First-principles data

CaPbTi2O6 (#99) was studied in r²SCAN (remark: doubtful), where its lattice constant c equals 8.325 Å. Within r²SCAN, a (010) film of HCdOF (about 11 Å thick (on the ordered crystal's own axes), with Cl for the outermost F) is found to have an ionization energy of 7.67 eV. GaAl4As4Sb (I-4m2) was studied in HSE06, where its energy of formation equals -0.51 eV/atom. Within PET-MAD-S 1.6 (machine-learned potential), ordered CaCuP0.5As0.5 (#187) is found to have a shear modulus (Hill average) of 49.23 GPa, a Young's modulus (Hill average) of 119.4 GPa, an elastic constant C11 of 165.3 GPa, an elastic constant C12 of 43.90 GPa, an elastic constant C13 of 32.20 GPa and an elastic constant C33 of 97.99 GPa. Within MACE-MPA-0 (machine-learned potential), RbSbS2 (P-1) is found to have a lowest optical phonon at the zone centre (negative if imaginary) of 21.19 cm⁻¹. The (100) surface of Li2BaAs2 (I4/mmm) (6.7 Å film) was studied in r²SCAN, where its surface energy equals 0.92 J/m2. Within r²SCAN+SOC, TaPt2(110) (#139) (9.5-Å-thick slab) is found to have a work function of 4.99 eV. A neutral Se-on-Co antisite (Se(Co)) in Co4PdSe8 (#119) (26-atom simulation cell, with respect to the elemental phases) was studied in HSE06 (remark: doubtful: it includes the strain energy of another functional's geometry), where its defect formation energy equals 1.94 eV. Within HSE06, a (110) film of Sc2ZnGa (about 9 Å thick) is found to have a density of states within about 0.2 eV of the Fermi level of 0.593 states/eV per atom. Within r²SCAN, a P-for-N substitution (P(N)) (site 2 of 2) in Ti4AlN3 MAX phase (4.17% P-doped) is found to have a lattice constant a of 3.001 Å, a lattice constant c of 23.48 Å, a mean distance from the doped site to its 6 nearest neighbours of 2.243 Å and a change in volume per atom of 1.702 %. A neutral Au-on-Sb antisite (Au(Sb)) in Pd2AuSnSb (#156) (30-site supercell) was studied in PBEsol, where its density of states within about 0.4 eV of the Fermi level equals 0.361 states/eV per atom. Sr2Ag2In(100) (#15) (20.5-Å-thick slab) was studied in PBEsol, where its density of states within about 0.2 eV of the Fermi level equals 0.601 states/eV per atom.